First-principles data

orthorhombic MgHf₂ZrN₄ in Imma, orthorhombic; r²SCAN; dNN(Hf–N) 2.23 Å; dNN(Mg–N) 2.25 Å; dNN(Zr–N) 2.27 Å
orthorhombic Cs₂LiHfSb₂ in Ibam, orthorhombic; r2SCAN+rVV10; dNN(Hf–Sb) 2.86 Å; dNN(Li–Sb) 2.98 Å; dNN(Cs–Sb) 3.81 Å
monoclinic Rh₃Ir₄Pt₂ in C2/m, monoclinic; r²SCAN; dNN(Ir–Ir) 2.65 Å; dNN(Rh–Ir) 2.65 Å; dNN(Rh–Pt) 2.71 Å
monoclinic K₂BaI₄ in C2/m, monoclinic; r2SCAN+rVV10; dNN(Ba–I) 3.37 Å; dNN(K–I) 3.41 Å
tetragonal TiCuP₂ in P4/nmm, tetragonal; r²SCAN; dNN(Cu–P) 2.39 Å; dNN(P–P) 2.46 Å; dNN(Ti–P) 2.56 Å
triclinic C₂₈H₂₆Si₂ in P1̄, triclinic; r2SCAN+rVV10; dNN(C–H) 1.08 Å; dNN(C–C) 1.22 Å; dNN(Si–C) 1.83 Å
orthorhombic FrYHgSe₃ in Cmcm, orthorhombic; r2SCAN+rVV10; dNN(Hg–Se) 2.60 Å; dNN(Y–Se) 2.90 Å; dNN(Fr–Se) 3.67 Å
orthorhombic Ca₃Pt₂Zn₉ in Immm, orthorhombic; r²SCAN; dNN(Zn–Zn) 2.55 Å; dNN(Pt–Zn) 2.61 Å; dNN(Ca–Zn) 2.99 Å
orthorhombic (HNO₃)(XeF₂) in Pnma, orthorhombic; r2SCAN+rVV10; dNN(H–O) 0.99 Å; dNN(N–O) 1.20 Å; dNN(H–F) 1.67 Å; dNN(Xe–F) 1.99 Å
cubic SrPt₄In in F4̄3m, cubic; r²SCAN; dNN(Pt–Pt) 2.70 Å; dNN(Pt–In) 3.18 Å; dNN(Sr–Pt) 3.19 Å
orthorhombic ordered Mg₁.₅Zn₁.₅Al₄ in Immm, orthorhombic; r²SCAN; dNN(Al–Al) 2.62 Å; dNN(Zn–Al) 2.64 Å; dNN(Zn–Zn) 2.66 Å; dNN(Mg–Al) 2.92 Å; dNN(Mg–Zn) 2.96 Å
K3Nd(C2O4)3·3H2O in P-1; r2SCAN+rVV10; dNN(H–O) 0.97 Å; dNN(C–O) 1.24 Å; dNN(Nd–O) 2.45 Å; dNN(K–O) 2.65 Å
monoclinic CaP₃ in C2/m, monoclinic; r²SCAN; dNN(P–P) 2.18 Å; dNN(Ca–P) 2.94 Å
NaYGe2Br8 in P-1; r2SCAN+rVV10; dNN(Ge–Br) 2.51 Å; dNN(Y–Br) 2.78 Å; dNN(Na–Br) 2.86 Å
hexagonal Ag₄Zn₃ in P6/mmm, hexagonal; r²SCAN; dNN(Zn–Zn) 2.48 Å; dNN(Ag–Ag) 2.60 Å
tetragonal Ti₃CoPd₂ in P4/mmm, tetragonal; r²SCAN; dNN(Ti–Co) 2.57 Å; dNN(Ti–Pd) 2.70 Å